DFT results

According to r2SCAN+SOC, Ca3AgIn2 in P4/mmm (remark: doubtful: it includes the strain energy of another functional's geometry) has an energy of formation of -0.47 eV per atom.
At the r²SCAN level, an ultrathin sheet of Sn3Te2S4 shows an energy of formation of -0.34 eV per atom.
According to GGA-PBEsol, CaC6 in P63/mmc has an energy of formation of -0.11 eV per atom.
Measurements on TiO2 (I41/amd) find a formation enthalpy of -224.6 kcal/mol (anatase, 298 K). According to LDA, anatase titanium dioxide in I41/amd has an energy of formation of -3.40 eV per atom.
At the GGA-PBEsol level, In4AlP3Sb2 in I-4m2 shows an energy of formation of -0.14 eV per atom.
According to PET-OMAD-S (machine-learned potential), alpha-BaCu2Se2 has an energy of formation of -0.90 eV per atom.
According to r²SCAN, BiI2Br in P1 (remark: doubtful: it includes the strain energy of another functional's geometry) has an energy of formation of -0.80 eV per atom.
According to MACE-MPA-0 (machine-learned potential), YLu7N4Bi4 in I-42m has an energy of formation of -1.29 eV per atom.
According to GGA-PBEsol, Co4Ni8Cu in C2/m has an energy of formation of 0.02 eV per atom.
According to GGA-PBEsol, Ga3AlN2P2 in R3m has an energy of formation of -0.31 eV per atom.
According to MS2, PbSnSTe in Pmm2 has an energy of formation of -0.35 eV per atom.
At the r²SCAN level, YCuSe2 in P2/m shows an energy of formation of -1.44 eV per atom.
According to SevenNet-0+D3(BJ) (machine-learned potential), Cs2BaCd2Se4 in C2/m has an energy of formation of -1.19 eV per atom.
At the HSE level, MgTl2SiTe4 in I-42m shows an energy of formation of -0.48 eV per atom.
According to GGA-PBEsol, MnNiF6 in R-3 has an energy of formation of -2.09 eV per atom.
At the r²SCAN level, MgCd3Ir4Rh4Al4 in P-43m shows an energy of formation of -0.54 eV per atom.
According to r²SCAN, BaPd2Ge in P63/mmc has an energy of formation of -0.68 eV per atom.
According to optB86b-vdW, La2YRhPd2Sn3 in Amm2 (remark: doubtful: it includes the strain energy of another functional's geometry) has an energy of formation of -0.97 eV per atom.
According to HSE, CaNi2SiAs in I4mm (remark: doubtful: it includes the strain energy of another functional's geometry) has an energy of formation of -0.70 eV per atom.
According to GGA-PBEsol, In6Ga2PNAs6 in P1 has an energy of formation of -0.14 eV per atom.
According to PET-OMAD-S (machine-learned potential), Ga2B5N6P in R3m has an energy of formation of -0.59 eV per atom.
According to GGA-PBEsol, Sr4Li3AgTe4F4 in I-42m has an energy of formation of -2.23 eV per atom.
At the AM05 level, BaPdSe2 in Cmcm shows an energy of formation of -1.15 eV per atom.
According to r²SCAN, chalcopyrite CuBSe2 has an energy of formation of -0.19 eV per atom.